When Ge<sub>2</sub>SbS<sub>2</sub>I<sub>3</sub> (space group Cmcm, no. 63) is calculated with PBEsol, the computed band gap is 0.66 eV.